First-principles data

[LAK] SnSiTe (P4/nmm), (001) biaxial strain, ε_∥ = +2.4%, ε_⊥ = 0: computed band gap = 0.00 eV
[GGA-PBEsol] TiHfPbCaO₆ (Pm) (remark: doubtful: the cell's symmetry or starting geometry may have kept it from a lower structure): directionally averaged hole effective mass (harmonic mean) = 1.663 m0
[PBE+U] HfCoCsF₇ (Cmcm): V/N = 15.5 Å³ per atom
[DFT-LDA] KSb₂ (C2/m), cell parameters taken from RbSb₂ (remark: doubtful: the gap is so narrow that the bands may be crossed or inverted): computed band gap = 0.13 eV
[GGA-PBEsol] Fe₂BiTiO₆ (R3): DOS within ~0.2 eV of E_F = 0.784 states/eV per atom, degree of spin polarisation around E_F = 19.40 %, maximum local spin moment = 3.614 μ_B
[GGA-PBEsol] In₄Ag₃ (I4/mmm), (001)-plane biaxial strain: +3%: DOS within ~0.2 eV of E_F = 0.350 states/eV per atom
[DFT-LDA] SiAl₂ (P3̄m1): DOS within ~0.2 eV of E_F = 0.405 states/eV per atom, average Fermi velocity = 13.20 10⁵ m/s
[rev-vdW-DF2] SnKCsCl₆ (F4̄3m), uniaxially strained by -0.8% along [001] (remark: doubtful): directionally averaged hole effective mass (harmonic mean) = 1.486 m0